Q: What does r2SCAN+SOC give for a neutral Hf vacancy (6-fold site) in Hf3SnN2 in P63/mmc, #194 (supercell of 36 atoms)?
A: The density of states within about 0.4 eV of the Fermi level is 0.289 states/eV per atom.

Q: What does rev-vdW-DF2 give for α-WC?
A: The density of states within about 0.4 eV of the Fermi level is 0.155 states/eV per atom.

Q: What does DFT (LDA) give for Zr3ZnN in Cmcm, #63?
A: The density of states within about 0.4 eV of the Fermi level is 0.683 states/eV per atom.

Task: estimate the DFT (r2SCAN) result for Sb substituting for Te in SnTe2 in Pa-3 (1 in 16) (remark: doubtful: the average over energy may be far from the value at the Fermi level itself, and can even change the other way).
Answer: density of states within about 0.4 eV of the Fermi level 0.223 states/eV per atom

Task: estimate the hybrid DFT (HSE06) result for a La-on-Y substitution in YScIr in P31m, #157 (1 out of 9).
Answer: density of states within about 0.4 eV of the Fermi level 0.800 states/eV per atom

Task: estimate the TM result for Cr substituting for Pt in PtIn2 in Fm-3m (1 in 8).
Answer: density of states within about 0.4 eV of the Fermi level 0.436 states/eV per atom, spin polarisation near the Fermi level -2.90 %, net spin moment of the cell 3.597 μB and largest spin moment on one atom 3.455 μB

Task: estimate the rSCAN result for Sr8Ca2B6PN11 in P4mm, #99.
Answer: density of states within about 0.4 eV of the Fermi level 0.283 states/eV per atom

Q: What does DFT (r2SCAN) give for a neutral Hf vacancy (next to 12 Al and 4 Hf) in Hf3WAl8 in Cm, #8 (supercell of 36 atoms)?
A: The density of states within about 0.4 eV of the Fermi level is 0.457 states/eV per atom.

Q: What does DFT (LDA) give for a neutral Ni vacancy (8-fold site) in Ni3Si4 in P-1 (35-atom cell)?
A: The density of states within about 0.4 eV of the Fermi level is 0.331 states/eV per atom.

Q: What does DFT (LDA) give for a neutral Sn vacancy in CuSnSb in P3m1 (27-atom cell)?
A: The density of states within about 0.4 eV of the Fermi level is 0.379 states/eV per atom.

Q: What does optPBE-vdW give for Nb substituting for Mo (site 1 of 3) in TaW3Mo3N7 in Cm (1 in 9)?
A: The density of states within about 0.4 eV of the Fermi level is 0.479 states/eV per atom.

Q: What does r2SCAN+SOC give for an As-on-Ge substitution (next to 2 Ge and 6 Sc) in ScGe2 in Cmcm, #63 (1 out of 36) (remark: doubtful)?
A: The density of states within about 0.4 eV of the Fermi level is 0.353 states/eV per atom.

Q: What does HSEsol give for a Ga-on-Si substitution in Al5Si in P31m, #157 (1 out of 12)?
A: The density of states within about 0.4 eV of the Fermi level is 0.381 states/eV per atom.

Q: What does DFT (PBEsol) give for IrCo7 in Fm-3m, #225?
A: The density of states within about 0.4 eV of the Fermi level is 1.315 states/eV per atom, the spin polarisation near the Fermi level is -37.29 % and the largest spin moment on one atom is 1.890 μB.

Task: estimate the DFT (r2SCAN) result for a Zr-on-Y substitution in Y2IrNi in Fm-3m, #225 (1 out of 16).
Answer: density of states within about 0.4 eV of the Fermi level 0.544 states/eV per atom

Q: What does DFT (r2SCAN) give for a Pd-on-Cu substitution in CuO in P42/mmc, #131 (x_Pd = 25%)?
A: The density of states within about 0.4 eV of the Fermi level is 0.545 states/eV per atom.